Calculated properties

Formula & Case & Functional & Remark & Result \\
\hline
hydroxyl-covered (0001) face of alpha-Al2O3 with 15.3 bridged OH groups/nm² & band of the bend of OH bonded to two Al (one mode per cell) at the reacting site after the step O-MoF5* + H2O → O-MoF4(OH)* + HF (earlier: MoF6 binds at O-H and loses F as HF), 1.4 nm² cell & DFT (PBEsol) & not checked against measurements; the product may have lower forms; less sure, as it couples to atoms that were held & infrared intensity per cell for polarization perpendicular to the surface 4.5 km/mol \\
H-covered In0.5Ga0.5P(001)-2×2 & band of the scissor of PH2 bonded to P (one mode per cell) at the reacting site after the step PH3(g) + H* → PH2* + H2(g) (at a surface P atom; with one H on each dimer), 1.3 nm² cell & DFT (PBEsol) & not checked against measurements; the product may have lower forms; rough, from few k-points & absolute IR intensity A per cell (E ∥ surface, both directions summed) 1.7 km/mol \\
amorphous SiO2 surface with 4.1 OH groups per nm² & band of the scissor of CH2 bonded to C and Si (one mode per cell) at the reacting site after the step O-H* + Si(nPr)(OMe)3 → O-Si(nPr)(OMe)2* + MeOH, 1.5 nm² cell & r2SCAN+rVV10 & not checked against measurements; one small patch, and a learned potential made the glass; the product may have lower forms & infrared intensity per cell for polarization perpendicular to the surface 2.5 km/mol \\
β-Si3N4(0001) with 6.0 NH2/nm² and 6.0 NH/nm² & band of the antisymmetric Mo-Cl stretch of Cl bonded to Mo (mixed with the skeletal bend at Mo bonded to four Cl and N; one mode per cell) at the reacting site before the step N-MoCl4* + NH3 → N-MoCl3(NH2)* + HCl (earlier: MoCl5 binds at N-H and loses Cl as HCl; one surface proton had also moved), 1.5 nm² cell & r2SCAN+rVV10 & not checked against measurements; less sure, as it couples to atoms that were held & infrared intensity per cell for polarization perpendicular to the surface 0.1 km/mol \\
Si(100)-(2×1) with 0.5 ML OH and 0.5 ML H (one of each on every dimer, OH all on one side of the row) & band of the symmetric Si-C stretch of CH3 bonded to Si (mixed with the symmetric Si-O stretch of O bonded to two Si; rock of CH3 bonded to Si; one mode per cell) at the reacting site after the step O-H* + SiMe3(NMe2) → O-SiMe3* + HNMe2, 1.2 nm² cell & r2SCAN+rVV10 & not checked against measurements; this method's intensities are noisy on Si and Ge, and weak ones by twofold or more; the product may have lower forms & infrared intensity per cell for polarization perpendicular to the surface 0.7 km/mol \\
ZrO2(-111) (monoclinic, hydroxylated, terminal OH 2.3/nm², bridging OH 2.3/nm², H2O 2.3/nm²) & band of the O-H stretch of OH bonded to Zr (3 modes per cell), 1.3 nm² cell & r2SCAN+rVV10 & not checked against measurements & infrared intensity per cell for polarization perpendicular to the surface 23 km/mol \\
4H-SiC(0001) with one Si–OH bond at every outermost Si atom & band of the bend of OH bonded to Si (the lower in wavenumber of 2 such; 11 modes per cell), 1.0 nm² cell & rev-vdW-DF2 & not checked against measurements; an idealized termination & infrared intensity per cell for polarization perpendicular to the surface 0.0 km/mol \\
dimerized Ge(100) slab (2×1 reconstruction, one terminal H per dimer atom) & band of the umbrella of CH3 bonded to N (3 modes per cell) at the reacting site after the step Ge-H* + Hf(NEtMe)4 → Ge-Hf(NEtMe)3* + HNEtMe, 1.3 nm² cell & r2SCAN+rVV10 & not checked against measurements; this method's intensities are noisy on Si and Ge, and weak ones by twofold or more; the product may have lower forms & infrared intensity per cell for polarization perpendicular to the surface 6.2 km/mol \\